First-principles data

## MgRh3H [Pm-3m], element: H
r2SCAN meta-GGA results
hull distance of the fully H-depleted structure: 71 meV per atom